Computed values

C18H18GeSn (space group P-1, No. 2) by r2SCAN+rVV10 → occupation n_4p per Ge atom 2.7, band center ε_4p − E_VBM of occupied Ge states -2.05 eV, occupation n_2p per C atom 3.2, band center ε_2p − E_VBM of occupied C states -4.23 eV, occupation n_1s per H atom 0.8, band center ε_1s − E_VBM of occupied H states -4.70 eV
Na3LiTh2Te6 (space group C2/m) by r2SCAN+rVV10 → occupation n_6d per Th atom 2.4, occupation n_5f per Th atom 0.6, band center ε_5f − E_VBM of occupied Th states -0.73 eV, occupation n_5s per Te atom 1.7, band center ε_5s − E_VBM of occupied Te states -9.73 eV, occupation n_5p per Te atom 4.7
PdY4O7 (space group P-1, No. 2) by r²SCAN → occupation n_4d per Y atom 1.2, band center ε_4d − E_VBM of occupied Y states -2.73 eV, occupation n_4d per Pd atom 8.5, band center ε_4d − E_VBM of occupied Pd states -2.28 eV, occupation n_2p per O atom 4.9, band center ε_2p − E_VBM of occupied O states -2.30 eV
SnAg3Te3 (space group R-3, No. 148) by r2SCAN+rVV10 → occupation n_4d per Ag atom 9.9, barycentre of the filled part of the Ag 4d band referenced to the Fermi energy -4.27 eV, occupation n_5s per Sn atom 1.7, barycentre of the filled part of the Sn 5s band referenced to the Fermi energy -6.41 eV, occupation n_5p per Sn atom 2.0, occupation n_5s per Te atom 1.8
KTlIn2Br4 (space group P2/m) by r2SCAN+rVV10 → occupation n_3p per K atom 6.0, band center ε_3p − E_VBM of occupied K states -13.49 eV, occupation n_6s per Tl atom 1.9, band center ε_6s − E_VBM of occupied Tl states -4.55 eV, occupation n_6p per Tl atom 0.8, occupation n_5s per In atom 1.9
Ni2I3Cl (space group C2/m, No. 12) by r2SCAN+U+rVV10 → occupation n_3d per Ni atom 8.4, band center ε_3d − E_VBM of occupied Ni states -4.02 eV, occupation n_5p per I atom 5.4, band center ε_5p − E_VBM of occupied I states -2.31 eV, occupation n_3p per Cl atom 5.6, band center ε_3p − E_VBM of occupied Cl states -3.46 eV
MoVTe4 (space group Cm, No. 8) by r2SCAN+rVV10 → occupation n_3d per V atom 4.0, barycentre of the filled part of the V 3d band referenced to the Fermi energy -1.66 eV, occupation n_4d per Mo atom 5.5, barycentre of the filled part of the Mo 4d band referenced to the Fermi energy -2.41 eV, occupation n_5s per Te atom 1.8, barycentre of the filled part of the Te 5s band referenced to the Fermi energy -11.39 eV
LaNiPdGa2 (space group P4/nmm) by r²SCAN → occupation n_5d per La atom 2.1, barycentre of the filled part of the La 5d band referenced to the Fermi energy -2.60 eV, occupation n_4f per La atom 0.2, barycentre of the filled part of the La 4f band referenced to the Fermi energy -1.80 eV, occupation n_3d per Ni atom 8.9, barycentre of the filled part of the Ni 3d band referenced to the Fermi energy -1.85 eV
Pd3Sr2Si5 (space group Ibam, No. 72) by r²SCAN → occupation n_4d per Pd atom 9.3, barycentre of the filled part of the Pd 4d band referenced to the Fermi energy -3.98 eV, occupation n_3p per Si atom 3.0, barycentre of the filled part of the Si 3p band referenced to the Fermi energy -3.43 eV
Co4AuAl5 (space group P4/mmm) by r²SCAN → occupation n_3d per Co atom 8.1, barycentre of the filled part of the Co 3d band referenced to the Fermi energy -2.01 eV, occupation n_5d per Au atom 9.6, barycentre of the filled part of the Au 5d band referenced to the Fermi energy -5.93 eV, occupation n_3p per Al atom 2.3, barycentre of the filled part of the Al 3p band referenced to the Fermi energy -4.52 eV
Cu3La2Ge5 (space group Ibam, No. 72) by r²SCAN → occupation n_5d per La atom 2.2, barycentre of the filled part of the La 5d band referenced to the Fermi energy -3.27 eV, occupation n_4f per La atom 0.2, barycentre of the filled part of the La 4f band referenced to the Fermi energy -1.82 eV, occupation n_3d per Cu atom 9.7, barycentre of the filled part of the Cu 3d band referenced to the Fermi energy -3.80 eV
Ti2WGe6 (space group C222) by r²SCAN → occupation n_4p per Ge atom 2.7, barycentre of the filled part of the Ge 4p band referenced to the Fermi energy -4.22 eV